With r2SCAN+rVV10, we obtain for the band of the scissor of CH2 bonded to C and Ru (mixed with the antisymmetric deformation of CH3 bonded to C; 2 modes per cell) at the reacting site after the step Ru(dmbd)(CO)3 → Ru(dmbd)(CO)2* + CO (dmbd = 2,3-dimethylbutadiene) on β-Si3N4(0001) with NH2 and NH coverages of 6.0 and 6.0 nm⁻² (1.5 nm² cell) (remark: the product may have lower forms) a relative weight of the specified vibration in the band of 62 %.
Calculations on a Ca atom occupying a B lattice site complexed with a missing B atom in boron nitride (F-43m, cubic) (in the lowest form on its migration path) with r2SCAN meta-GGA (remark: not checked against measurements) yield a lowest principal value of the elastic dipole tensor for q = -4, EF = E_VBM (positive = expansive) of 27.5 eV, an intermediate principal value of the force dipole tensor (elastic dipole, positive for dilation of the crystal) in the -4 charge state, EF at the valence band top of 57.3 eV and a P1 in the -4 charge state for EF = Ev (elastic dipole principal values ordered P1 ≥ P2 ≥ P3, positive for dilatation of the crystal) of 64.8 eV.
With r2SCAN+rVV10 with HSE06 band edges, we obtain for a Zr atom occupying a Ga lattice site in GaAlSb2 (P-4m2, tetragonal) (an ordered alloy) (remark: such peaks were too low in GaN; this method missed its lab check on levels) a PL peak position for radiative hole capture by the 0 charge state of 0.59 eV.
With rev-vdW-DF2, we obtain for the reaction Ni(CH2CHCH2)2* → Ni(CH2CHCH2)* + CH2CHCH2* on Si-terminated NiSi2(111) precovered with 7.8 Cl per nm² (1.15 nm² cell) (remark: this method missed its lab check on clean surfaces' barriers; the surface itself rearranges; the layer rearranges into a higher form than its reference, and a lower one may exist) an ETS relative to the gas-phase reactant of 0.45 eV.
With RPBE, we obtain for a single W adatom on Zr(0001) (remark: the same calculation in r2SCAN+rVV10 missed its lab check on barriers; the program warned about an electronic state; functionals disagree on its spin; the slab's magnetism may be an artefact) an Ed (hopping, easiest direction) of 0.324 eV and an energy barrier for the exchange mechanism with a surface atom of 0.486 eV.
Calculations on an Ir atom occupying a Ti lattice site in antiferrodistortive strontium titanium oxide (charge 0, spin 1/2, about C1 symmetry, nucleus: O with 1 Ir at 1.96 Å, 1 Ti at 1.99 Å and 2 Sr at 2.67 Å, 1.96 Å from the atom with the most spin) with DD-PBE0 on HSE06 geometries (remark: some of the distortion may be the host's own) yield an a_iso(¹⁷O) of -4.62 MHz, an axial component of the ¹⁷O hyperfine tensor, (A∥ − A_iso)/2 of -13.8 MHz, a CQ(¹⁷O) of -5.09 MHz and a Voronoi spin population of the atom of 0.087 electrons.
With CCSD(T)//ωB97X-D3(BJ), we obtain for the reaction of ReCl5 with H2O2 to form Re(OOH)Cl4 and HCl in the gas phase (remark: the same calculation in ωB97M-V missed its lab check on transition metals' reaction enthalpies; strong spin-orbit coupling is left out) a ΔrH(298 K) of -26.5 kJ mol⁻¹.
With r2SCAN+rVV10, we obtain for (In, Ta) co-doped rutile TiO2 with 1 In and 1 Ta on Ti sites in 16 formula units (lowest arrangement found, stress-free, space group Cm, the ideal rutile cell's axes a ≤ b) (remark: not checked against measurements; the rutile cell can't hold a distortion that may lower it) a lattice constant a of 4.616 Å, a b lattice parameter of 4.616 Å, a unit cell parameter c of 2.980 Å, a V_cell/Z of 31.74 Å^3 and a largest absolute difference between a cell angle and 90° of 0.1 degrees.
Calculations on an ordered monolayer of the thiol C6H6S (R-SH → RS* + ½ H2, R = phenyl) on bare CoSi2(111), ending in a Si-Co-Si trilayer with optB88-vdW on rev-vdW-DF2 geometries (remark: this kind of calculation missed its lab check) yield a surface density that minimises the energy per molecule, of the two values 3.28 and 4.1 of 3.28 molecules/nm².
With ωB97X-D3(BJ), we obtain for gaseous La(NH2)(NMe2)2⁺ (doublet, cation of: amidobis(dimethylamido)lanthanum) a Hirshfeld partial charge on lanthanum of 1.04 e, a net charge on the amido ligand from Hirshfeld population analysis of -0.24 e, a Hirshfeld charge of the most electron-rich dimethylamido ligand of -0.12 e, a highest sum of Hirshfeld atomic charges within one dimethylamido ligand of 0.32 e, a Hirshfeld spin density on La of 0.01 and a Hirshfeld spin density on the amido ligand of 0.00.
With r2SCAN molecular dynamics, we obtain for one impact of a neutral 25 eV Ne atom on isolated graphene monolayer (incident along the normal, aimed at a point 0.1 Å from the highest C atom, on a line that passes 0.10 Å from C at the top and 1.36 Å from C at the top, slab at 0 K, depths below the host's highest atom, negative above it) (remark: one trajectory, not a mean) a projectile depth d(t = 0.8 fs) of -2.92 Å, a projectile depth d(t = 5 fs) of -2.27 Å, a projectile depth d(t = 9.3 fs) of -1.64 Å, a projectile depth d(t = 14.7 fs) of -0.99 Å, a projectile depth d(t = 15.8 fs) of -0.91 Å and a projectile depth d(t = 35.3 fs) of -1.20 Å.
Calculations on cation-codoped polar orthorhombic Hf0.5Zr0.5O2 containing La (6.25% of cation sites) and Ta (6.25% of cation sites) ((001) film at 0% biaxial strain, one quasi-random Hf14Zr14La2Ta2O64 cell, uniform polarization reversal with oxygen crossing the cation planes, through Pbcm) with r2SCAN+rVV10 yield a mean anion–cation relative displacement of 0.719 Å and an effective charge per anion over the polarization reversal path of -2.03 e.
With rev-vdW-DF2 on r2SCAN+rVV10 geometries, we obtain for the reaction Si-O + CH3OH → Si-OCH3 + H-O of one molecule with one Si-O bond in Si32P4O74 model of phosphosilicate glass with one phosphorus atom per eight silicon atoms (at one 1.61 Å bond picked as typical, with the attacked Si bonded to 4 O, and the leaving O to 2 Si at an angle of 162° to the bond) (remark: not checked against measurements; the glass is a bond-switching model) an encounter complex energy relative to the infinitely separated molecule and glass of -0.42 eV.
Calculations on the reaction Hf(N(CH3)2)3(NH3)(Cp)* → Hf(N(CH3)2)3(Cp)* + NH3* on Hf/N-terminated HfN(100) with rev-vdW-DF2 (remark: this method missed its lab check) yield an energy barrier for the surface reaction from the adsorbed initial state of 0.19 eV.
Calculations on an O atom (bonded to 3 In and 1 Ga; 3.21 Å from the defect) at interstitial H (charge +1; as a hydroxyl; nearest metals Ga at 2.4 Å, In at 2.6 Å, Ga at 2.7 Å, In at 2.7 Å and Ga at 2.8 Å) in non-crystalline In-Ga oxide of metal composition In:Ga = 2:1 with r2SCAN meta-GGA (remark: such values missed their lab check; a learned potential made the glass; the sign means little, as η is near 1) yield an electric quadrupole coupling constant C_Q of the O-17 nucleus of -1.67 MHz and an electric-field-gradient (EFG) asymmetry η of 0.94.
Calculations on an O atom (bonded to 1 In and 2 Ga; 3.18 Å from the defect) at interstitial H (charge +1; as a hydroxyl; nearest metals Ga at 2.5 Å, Ga at 2.6 Å, In at 2.8 Å, Ga at 2.8 Å and Ga at 2.8 Å) in non-crystalline In-Ga oxide of metal composition In:Ga = 1:5 with LAK on r2SCAN geometries (remark: such values missed their lab check; a learned potential made the glass; includes a lasting rearrangement of the glass) yield an electric quadrupole coupling constant C_Q of the O-17 nucleus of 5.01 MHz.
With B2GP-PLYP-D3(BJ)//ωB97X-D3(BJ), we obtain for the gas-phase dissociation SiMe3(hfac) → SiMe3 + hfac (hfac: hexafluoroacetylacetonato) (remark: not checked against measurements) an energy required to break the bond at T = 0 K of 4.76 eV.
With RPBE//rev-vdW-DF2, we obtain for PtF6(gas) + 2 NH3(gas) → Pt(solid) + N2(gas) + 6 HF(gas) (remark: this method missed its lab check, putting depositions too far uphill) an electronic energy change of the reaction, ΔE of -6.97 eV, a Gibbs reaction energy at 200 °C, all gases at 1 bar each of -9.80 eV, a Gibbs reaction energy at 300 °C, all gases at 1 bar each of -10.34 eV and a Gibbs reaction energy at 400 °C, all gases at 1 bar each of -10.88 eV.
Calculations on an unsupported (001) nanosheet comprising 2 cationic layers of orthorhombic Pca21-HfO2 (polar axis c, with 2 H2O taken up on each face per 26 Å² cell) with r2SCAN+rVV10 (remark: this method missed its lab check; includes the effect of the field from its faces' net charge; it may have no barrier to the lower form; rough, as the bare film leaves this phase; only metastable) yield a ΔE per adsorbed H2O with respect to the clean film (negative when adsorption is favored) of -1.439 eV.
Calculations on a Fe atom occupying a Si lattice site in zinc blende SiGe (an ordered alloy, charge 0, spin 2, about C3v symmetry, nucleus: Ge with 3 Si at 2.39 to 2.40 Å and 1 Fe at 2.47 Å, 2.47 Å from the atom with the most spin) with DD-PBE0 on HSE06 geometries (remark: the isotropic part lacks core polarization) yield an isotropic ⁷³Ge hyperfine constant of 0.49 MHz and an anisotropic ⁷³Ge hyperfine coupling constant b (A∥ = a + 2b) of 0.73 MHz.
With BEEF-vdW on rev-vdW-DF2 geometries, we obtain for an ordered monolayer of the carboxylic acid C5H10O2 (R-COOH → RCOO* + ½ H2, R = butyl) on bare Nb(110) surface (3.72 molecules per nm², 2 per cell) (remark: not checked against measurements; a carboxylate has bent over, and binds through its carbon too) a reaction energy per molecule relative to the uncoated surface and gas-phase molecules (negative = favorable) of -2.90 eV.
With r2SCAN+rVV10, we obtain for initially bare 4H-SiC(11-20) after adsorption of 14.9 HF per nm² (1.07 nm² cell) (remark: a rebuilt layer, which a real surface needn't reach) a mean net atomic charge (Bader) of added F with 1 Si neighbours of -0.87 e and a mean F-Si bond length for added fluorine bonded to 1 Si of 1.597 Å.
With r2SCAN+rVV10 + harmonic transition-state theory on rescaled r2SCAN geometries and vibrations, we obtain for migration of the Ar interstitial in iridium(IV) oxide (P4_2/mnm, tetragonal) (in the fastest direction, along [001], under 1 bar of Ar, as if the solution stayed dilute and no compound formed) (remark: not checked against measurements; the small cell strains the saddle, raising its energy) a base-10 logarithm of the permeability in atoms per meter per second at 100 °C of -109.1, a base-10 logarithm of the permeability in atoms per meter per second at 400 °C of -53.9 and a base-10 logarithm of the permeability in atoms per meter per second at 800 °C of -28.2.
Calculations on an In atom (with a share of the trapped electrons; neighbours O at 2.16, 2.18, 2.19 and 2.27 Å; nearest metal In at 2.83 Å; 2.3 Å from the defect) at an O vacancy holding one H (charge -1; as H on metal; the missing O was bonded to 3 In and 1 Zn; nearest metals In at 1.9 Å, Zn at 2.2 Å, In at 2.3 Å, In at 2.5 Å and Ga at 3.2 Å) in amorphous multicomponent oxide with In, Ga and Zn cations in a mole ratio of 4:1:1 with r2SCAN meta-GGA (remark: a learned potential made the glass; it may ionize in a larger cell; metals trap two of the electrons, and in HSE06 such forms are almost never as stable as charge +1) yield a s-electron gain inside the atomic sphere vs. the same atom with no defect of 0.12.